Simulation summary

Q: What does r2SCAN+rVV10 give for TaN(11-20) (P-62m) on a hexagonal Mg(0001) substrate?
A: The contact potential is 1.20 eV.